Simulation summary

Al1 C4 Ta1 Ti6 (space group P-6m2) / r2SCAN / formation energy: -0.82 eV/atom
CoSn2 (space group Fm-3m), +0.5% biaxial strain in the (001) plane / MACE-MPA-0 (machine-learned potential) / energy relative to the unstrained cell: 0.546 meV/atom / mean in-plane stress, positive in tension: 0.886 GPa